Calculated properties

Calculations on heavily doped SiGe (F-43m) with 3.12% substitution of Ge by O ([O] = 7.3×10²⁰ cm⁻³) (ordered alloy, periodic array of neutral dopants, at the undoped r2SCAN lattice, site symmetry mm2, no spin-orbit coupling) with TASK on r²SCAN geometries (remark: not checked against measurements) yield a theoretical mean energy of the in-gap impurity band above the valence band maximum of 0.62 eV, a theoretical onset of the in-gap impurity band (VBM set to zero) of 0.40 eV, a theoretical E_max(in-gap impurity band) − E_v of 0.91 eV, an in-gap impurity band filling of 0.0 %, a percentage oxygen character of the dopant-induced band in the gap of 2 % and a projection of the in-gap impurity band onto the atoms adjacent to O of 43 %.
Calculations on Pmc21 MgZnO2 doped with 1.3×10^21 cm^-3 Sn on Zn sites (6.25% substitution) (neutral dopants arranged periodically in an ordered alloy, fixed undoped r2SCAN cell, without spin-orbit interaction) with LAK on r²SCAN geometries (remark: not checked against measurements) yield a theoretical mean energy of the in-gap impurity band above the valence band maximum of 1.71 eV, a theoretical onset of the in-gap impurity band (VBM set to zero) of 1.50 eV, a theoretical E_max(in-gap impurity band) − E_v of 1.77 eV, an in-gap impurity band filling of 100 %, a percentage tin character of the dopant-induced band in the gap of 28 % and a projection of the in-gap impurity band onto the atoms adjacent to Sn of 51 %.